Calculated properties

We ran PET-MAD-S 1.6 (machine-learned potential) on Mo2GeSi3 (P4mm) and found that its formation energy per atom is -0.4 eV/atom.
When TaSiC2 (P-4m2, #115) is calculated with GGA-PBEsol, the formation energy per atom is 0.0 eV/atom.
When Al5MoNbTi (P4/mmm, #123) is calculated with r²SCAN (remark: doubtful: it includes the strain energy of another functional's geometry), the formation energy per atom is -0.3 eV/atom.
When vacancy-ordered double perovskite PtRb2Cl6 (Fm-3m, #225) is calculated with rSCAN (remark: doubtful: it includes the strain energy of another functional's geometry), the formation energy per atom is -1.5 eV/atom. When it is measured, the formation enthalpy is -1245.6 kJ/mol, or -1.4344 eV/atom (298 K).